Formula & Case & Method & E$_{HOMO}$ at R = 1 Å [eV] & E$_{HOMO}$ at R = 1.1 Å [eV] & E$_{HOMO}$ at R = 1.2 Å [eV] & E$_{HOMO}$ at R = 1.3 Å [eV] & E$_{HOMO}$ at R = 1.4 Å [eV] & E$_{HOMO}$ at R = 1.5 Å [eV] \\
\hline
neutral Hf atom interacting with a neutral Hg atom in vacuum & lowest-energy electronic state found & scalar-relativistic r2SCAN & -4.12 & -4.41 & -4.65 & -4.81 & -4.60 & -4.31 \\